crystal  space group  system  method  remark  result
tantalum(IV) carbide  Fm-3m  interstitial argon (Ar_i) diffusion, Ar on the C site with that atom kicked out in the ground state, at the highest saddle point for 3D diffusion, where Ar has 4 C and 4 Ta neighbors  r²SCAN  rough, from a coarse k-mesh  V_rel 24.6 Å^3
2H-WSe2  P63/mmc  vacancy of Se, net spin 0 μB at charge 0 and 1 μB at charge -1  HISS  such values missed their lab check  vertical emission energy for radiative capture of an electron by the defect in charge state 0 0.34 eV; Franck-Condon photoionization energy for electron release from charge -1 0.59 eV; vertical emission energy for radiative hole capture at charge state -1 0.95 eV; vertical excitation energy from the VBM to the defect level, initial charge state 0 1.20 eV
a Si vacancy near the interface of Si2N2O on Si(001)  -  3.5 Å into the Si from interface 1  HISS  one site in one model; a nearby site is lower; a lower state of another sort isn't counted; a broken-symmetry spin state; the same calculation in HSE06 missed its lab check  thermodynamic charge-state transition energy (0/-1) from the top of the silicon valence band 1.07 eV
(-111) facet of monoclinic HfO2 hydroxylated to 2.3 terminal and 2.3 bridging OH sites per nm²  -  gain peak (mostly the C-H stretch of CH bonded to two C and Ru) in the infrared difference spectrum (after less before, reacting groups only, field normal to the surface, 20 cm-1 line width) of the step O-H* + RuCp2 → O-Ru(C5H5)* + CpH, computational cell 1.3 nm² in area  r2SCAN+rVV10  such values missed their lab check in r2SCAN+rVV10; the product may have lower forms  harm. freq. 3238 cm^-1
the reaction Si2H6* + Cl* → SiH3SiH2* + HCl* on Si-terminated tetragonal MoSi2(112) precovered with 4.8 Cl per nm²  -  1.24 nm² cell  rev-vdW-DF2  this method missed its lab check on clean surfaces' barriers; the surface itself rearranges; the layer rearranges into a higher form than its reference, and a lower one may exist  activation barrier with respect to the separately adsorbed reactants 1.24 eV; reverse barrier height, Eb,rev, from products at infinite separation on the surface 0.72 eV; ΔETS relative to the clean surface (gas-phase reference for both) 0.51 eV
(0001)-oriented wurtzite-type Al0.86Sc0.14N between Mo-terminated MoN(0001) electrodes at zero bias  -  8-cation-layer monodomain film, minority cations ordered in zigzag chains, sharp interfaces, NiAs-structure MoN electrodes strained to the film lattice  spin-polarized r2SCAN+rVV10 on geometries relaxed without spin  the same calculation in HSE06 missed its lab check  electron barrier Φe at the interface with negative bound polarization charge 1.49 eV; electron barrier height for polarization directed toward the interface 2.10 eV; EF − EV at the interface that the polarisation points away from 2.43 eV; p-type SBH (polarization into the interface) 1.82 eV
low quartz (silicon(IV) oxide)  -  vacant oxygen site next to a germanium atom occupying a silicon lattice site (VO–GeSi), spin-polarized, total moment 0 μB at charge state 0 and 1 μB at charge state -1  HISS  the same atoms are lower as another defect; from an extrapolated curve; such barriers missed their lab check, and real ones can be far lower  Eb (Marcus), electron capture, q = 0 0.12 eV
regular Si-Si bond adjacent to the SiO2-on-relaxed-Si0.5Ge0.5(001) interface  -  0.7 Å into the Si0.5Ge0.5 from interface 2, total charge 0, reaction: Si-Si + H2O → Si-OH + H-Si  RPBE + transition-state theory with a kT/h prefactor  one path at one site in one model; not checked against measurements  log10(k_forward [s⁻¹]), ZPE included, at 125 °C -5.1; log10(k_forward [s⁻¹]), ZPE included, at 400 °C 2.5; base-10 logarithm of the reverse rate constant (s⁻¹) including zero-point energy at 125 °C -2.9; base-10 logarithm of the reverse rate constant (s⁻¹) including zero-point energy at 400 °C 3.8